* monoclinic Sb5 Sc1 Se3 Te6 [Cm], atomically thin sheet, 1 layer: rVV10 (remark: doubtful) electron affinity 4.59 eV
* orthorhombic Ba2 Pt3(110) slab [Cmce], 4.9 Å film: HSE06 electron affinity 2.58 eV
* MgCd3STe3 [P3m1], (11-20) surface, 11.1 Å film: LDA electron affinity 4.12 eV
* orthorhombic Be1 Te3 Zn2(100) slab [Imm2], 8.4 Å film: MS0 electron affinity 3.03 eV
* tetragonal tantalum dioxide (TaO₂) [I4₁/a], (110) surface plane, 6.8 Å film: HSE06 electron affinity 3.39 eV
* tetragonal ordered ZnSn₀.₅Ge₀.₅As₂(100) slab [I-4], 11.5 Å film: HSE06 electron affinity 4.49 eV
* Ge2Si [Cmc21], (100) surface, 11.8 Å film, hydrogen-capped: TASK electron affinity 2.88 eV
* orthorhombic Cd4 Pb1 Te5(100) slab [Imm2], 6.9 Å film: LDA electron affinity 4.09 eV
* monoclinic Ga1 In1 Te3(001) slab [P2₁/c], 11.0 Å film: MS1 electron affinity 4.20 eV
* vacancy-ordered double perovskite rubidium hexabromopalladate(110) slab [Fm-3m], 14.6 Å film: PBEsol electron affinity 5.80 eV
* trigonal Mg2 Pb1 S3(11-20) slab [P-3m1], 3.8 Å film: HISS electron affinity 2.68 eV
* orthorhombic ordered Sn₀.₇₅Ge₀.₂₅O₂(010) slab [Immm], 9.9 Å film: HSE06 electron affinity 6.29 eV